Simulation summary

TaH(NH2)Cp2 adsorbed on N-terminated ε-TaN(10-11) / rev-vdW-DF2 (remark: an adsorbate's ring lies on the surface, and has nearly left its metal) / smallest bond length between Ta of the adsorbate and N of the surface: 2.07 Å / shortest bond from adsorbate Ta to surface Ta: 3.00 Å / smallest bond length between C of the adsorbate and Ta of the surface: 2.23 Å / smallest bond length between H of the adsorbate and Ta of the surface: 2.05 Å / smallest bond length between N of the adsorbate and Ta of the surface: 2.33 Å / max. Ta-C bond length (adsorbate): 2.69 Å